ωB97M-V/SMD//B3LYP-D4 predicts that the aqueous cleavage of the Sn-O bond of Sn(CH3)(OH)2-OSn(OH)2CH3 (a cluster model of a tin-oxo resist) by H2PO4⁻ (3 further explicit waters, etchant at 1 mol/L, a path on which the metal first binds the new group) (remark: this method missed its lab check; the metal has fewer neighbors than in many solids, so may react far more easily than its film; the metal may hold too few waters; ωB97M-V's barriers on metals are below measured ones; forms with a further bridge, which can be much lower, were left out) has an electronic part (gas phase) of the Gibbs activation barrier at 25 °C of -26.5 kJ mol⁻¹, an implicit solvation contribution to the free energy barrier at 25 °C of 70.8 kJ mol⁻¹, a zero-point energy contribution to the Gibbs free energy of activation at 25 °C of -3.4 kJ mol⁻¹, a thermal contribution to the activation enthalpy (excluding zero-point energy) at 25 °C of 0.4 kJ mol⁻¹ and an activation entropy term −TΔS‡ at 25 °C of -2.6 kJ mol⁻¹.

PBE0-D3(BJ) on r²SCAN+rVV10 geometries gives the reaction Zn-O + H2O → Zn-OH + H-O of one molecule with one Zn-O bond in amorphous-phase InGaZnO4 (a single bond of length 2.05 Å selected for low TS energy, target Zn bound to 4 O, departing O bound to 2 Ga plus 2 Zn at 99°, 113° and 126° from the bond) (remark: barely checked against measurements; a learned potential made the glass; other bonds change too; probably about 0.2 eV too low, to judge by coupled cluster on molecules; the search is unsure in glasses with a metal) a TS energy (relative to the isolated molecule and bare glass) of 0.17 eV and an E_TS − E(lowest state of the molecule beside the bond) of 1.24 eV.

scalar-relativistic PBE0 predicts that an isolated neutral Rh–Tl atom pair (lowest state found, E(AB) − E(A) − E(B)) (remark: not checked against measurements; lacks spin-orbit coupling, which matters here) has a potential energy of interaction with the atoms 1.1 Å apart of 192.1 eV, a potential energy of interaction with the atoms 1.2 Å apart of 125.4 eV, a potential energy of interaction with the atoms 1.3 Å apart of 81.96 eV, a potential energy of interaction with the atoms 1.4 Å apart of 53.14 eV, a potential energy of interaction with the atoms 1.5 Å apart of 34.00 eV and a potential energy of interaction with the atoms 1.6 Å apart of 21.26 eV.

DD-r²SCAN gives Sn_{Hf} in monoclinic hafnium dioxide [P21/c] (total spin moment of 1 μB in the -1 charge state and 0 μB in the -2 charge state) (remark: one charge is never the lowest (negative U); the host also self-traps holes; such values missed their lab check) a PL band width W(0 K) for hole capture by the -2 state of 0.59 eV.

r²SCAN+rVV10 predicts that the reaction O-H* + Zr(NMe2)4 → O-Zr(NMe2)3* + HNMe2 (Zr(NMe2)4 = tetrakis(dimethylamido)zirconium) on TiN(111) capped by 1 ML O in the next-layer N positions, with one in three O bearing H (slab cell with a surface area of 0.93 nm²) (remark: not checked against measurements) has a reaction energy between isolated reactants and isolated products of -1.92 eV.

HSE06 (partly with r²SCAN force constants) + T-matrix and Boltzmann transport gives Nb_{Si} in elemental silicon (Si) (q = +1, Nb relaxed off-site, no electron–phonon scattering, defect density 1e20 cm⁻³) (remark: the same calculation in r2SCAN missed its lab check on dopants that give free carriers; from a small supercell, whose images affect the defect strongly) a lattice thermal conductivity at 300 K with a boundary scattering length of 20 nm of 11.4 W/(m·K), a lattice thermal conductivity at 300 K with a boundary scattering length of 100 nm of 19.4 W/(m·K) and a lattice thermal conductivity at 300 K with a boundary scattering length of 1000 nm of 29.9 W/(m·K).

ωB97M-V//ωB97X-D3(BJ) predicts that gaseous CuH(vtms) (name: hydrido(vinyltrimethylsilane)copper) (remark: not checked against measurements; the double hybrid and the other functionals disagree) has an IE_v of 8.28 eV.

rev-vdW-DF2 predicts that an antiparallel bilayer of PtSe2 on HfSe2 in AbC CbA stacking (site letters run upward, cations lowercase and anions uppercase, layers constrained to equal in-plane lattice constants) (remark: not checked against measurements) has an out-of-plane potential difference (top minus bottom, in vacuum) of 124.7 mV.

r²SCAN+rVV10 gives one Pb atom on free-standing graphene with a divacancy whose 4 rim atoms each carry one H (where it lands) (remark: this method missed its lab check) a perpendicular distance from the mid-plane of the sheet of 2.15 angstrom.

r2SCAN predicts that near-interface H interstitial in the m-HfO2(001)/a-SiO2 stack (amorphous SiO2 layer, 1.5 Å away from interface 1, bonded to 1 oxygen when the charge is +1 and to 1 silicon when it is -1) (remark: one site in one model; the H stays a proton, with its electrons on the stack's own atoms; the same calculation in HSE06 missed its lab check) has a Hubbard U of the defect level, U_eff, with q = 0 as the middle charge state of -2.22 eV.

r²SCAN ΔSCF on r²SCAN+rVV10 geometries gives a C atom (bonded to 3 H and O; one of 4 alike) of intact adsorbed Hf(OMe)4 on hydroxylated α-Al2O3(0001), with 15.3 bridging OH per nm² (coverage 0.73 per nm²) (remark: not checked against measurements) a C 1s ΔBE vs. C bonded to 3 H and O in Hf(OMe)4 gas of -2.05 eV, an initial-state part of the C 1s shift (relative to C bonded to 3 H and O in gaseous Hf(OMe)4) of -1.19 eV and a final-state (screening) part of the C 1s shift (relative to C bonded to 3 H and O in gaseous Hf(OMe)4) of -0.86 eV.

HSE06 predicts that Ni_{Si} in 4H-carborundum (4H polytype, Si(h) site, q = -1, S = 3/2, ~C_3v) has a sum of C atomic spin populations of 1.06 electrons, a sum of Ni atomic spin populations of 1.74 electrons and a sum of Si atomic spin populations of 0.20 electrons.

rev-vdW-DF2 gives the reaction AlCl2* → AlCl* + Cl* on Co(0001) (remark: this method missed its lab check) an activation energy from the adsorbed reactant of 0.03 eV.

r2SCAN predicts that an In atom (bonded to 4 O and 1 H; to 5 O without the defect; 1.84 Å from the defect) at interstitial H (charge -1; as H on metal; nearest metals Zn at 1.7 Å, In at 1.8 Å, In at 3.1 Å, Zn at 3.1 Å and In at 3.3 Å) in non-crystalline In-Zn oxide of metal composition In:Zn = 1:1 (remark: such values missed their lab check, which had only other elements; a learned potential made the glass; usually not the lowest form at this charge; includes a lasting rearrangement of the glass) has a ¹¹⁵In quadrupole coupling C_Q (eQV_zz/h) of 119 MHz and a quadrupole asymmetry parameter η of 0.86.

r2SCAN gives sphalerite-type ZnO with Mg occupying 4.17% of the cation sublattice (stress-free, Zn46Mg2O48 SQS supercell, one configuration) (remark: not checked against measurements) an a-axis length of 4.553 angstrom.

transition-state theory on RPBE with PBEsol's prefactor gives a single Rh adatom on two layers of pseudomorphic Rh on Ir(111) (remark: not checked against measurements; functionals disagree on its spin; the added element's arrangement is assumed) a site-to-site jump frequency per path along the easiest direction at 25 °C of 8.1e+08 s⁻¹, a site-to-site jump frequency per path along the easiest direction at 100 °C of 4.2e+09 s⁻¹, a site-to-site jump frequency per path along the easiest direction at 250 °C of 2.7e+10 s⁻¹ and a site-to-site jump frequency per path along the easiest direction at 400 °C of 7.5e+10 s⁻¹.

harmonic transition-state theory on optB88-vdW//rev-vdW-DF2 predicts that the reaction CH3CHC* → CH2CHC* + H* on Si-terminated C49-TiSi2(021) (axes a < c < b) (remark: the same calculation in rev-vdW-DF2 missed its lab check on barriers) has a log10 of the forward rate coefficient in s⁻¹ at 200 °C of 4.1, a log10 of the forward rate coefficient in s⁻¹ at 300 °C of 5.7, a log10 of the forward rate coefficient in s⁻¹ at 400 °C of 6.7 and a log10 of the backward rate constant in site⁻¹ s⁻¹ at 300 °C and unit coverages of 4.0.

optB88-vdW//rev-vdW-DF2 predicts that the reaction CH2C(C)CH2O* → CH2C(C)CHO* + H* on Ru(10-15) (remark: the same calculation in rev-vdW-DF2 missed its lab check) has an activation energy from the adsorbed reactant of 0.81 eV.

ωB97M-V//r²SCAN+rVV10 gives the reaction [C6H5S]* + Mo(CO)6 → [C6H5S]Mo(CO)5* + CO at a full inhibitor layer of benzenethiol (bound by PhSH + NH2* → C6H5S* + NH3; 3.4 per nm²) on amorphous Si3N4 with surface densities of 4.3 NH2 and 4.3 NH per nm² (slab cell with a surface area of 1.16 nm²) (remark: not checked against measurements; its edge-sharing tetrahedra may be unusually reactive; one patch of a glass that a learned potential made; the slab has a lower form) a ΔE_r for forming the adsorbed products from the non-interacting reactants of 1.35 eV.

ωB97X-D3(BJ) gives gas-phase abstraction from Cu(dmap)2 by atomic H to form Cu(CH3N(CH3)CHCH(CH3)O)(dmap) and H2 (dmap: 1-dimethylamino-2-propoxide) an activation entropy at 298 K and 1 bar relative to the separated reactants on the singlet surface of -83.1 J/(mol K) and a zero-point energy correction to the activation enthalpy from separated reactants (singlet pathway) of -3.4 kJ mol⁻¹.

LDA predicts that perovskite SrTiO3 with 1 Ta for Ti and 1 N for O in 8 formula units (lowest arrangement found, stress-free, space group P1, pseudocubic axes a ≤ b ≤ c) (remark: the same calculation in PBEsol on the r2SCAN+rVV10 structure missed its lab check) has an aa component of the electronic dielectric tensor of 6.25, an ion-clamped dielectric constant along b of 6.25 and a high-frequency relative permittivity parallel to the c axis of 6.67.

LDA predicts that Mg and Sn co-doped wurtzite AlN (16.7% and 16.7% of cation sites, respectively) (stress-free, Al32Mg8Sn8N48 SQS supercell, one configuration) has a static relative permittivity ε_r normal to c at constant strain of 9.09 and an ε_zz (static, z ∥ c) at constant strain of 10.71.

r²SCAN+rVV10 gives (Ca, Ta) co-doped anatase TiO2 (1 Ca_Ti + 2 Ta_Ti in 8 f.u.) (minimum-energy configuration among those examined, at zero applied stress) (remark: this method missed its lab check; these methods wrongly put other TiO2 phases below rutile) a relative phase energy E − E(rutile) of -4.7 meV per formula unit.

optB88-vdW//rev-vdW-DF2 gives the decomposition of surface-bound SiHCH3 to surface-bound SiCH3 and hydrogen adatom on Cu(111) (remark: not checked against measurements) a ΔE_r (each adsorbed species calculated separately) of -0.04 eV.